ordered Si$_{0.5}$Ge$_{0.5}$C in #40; HISS (remark: doubtful: the cell and its end members may not have kept one structure); excess enthalpy over a mechanical mixture of Ama2 SiC and Ama2 GeC: 81.03 meV/atom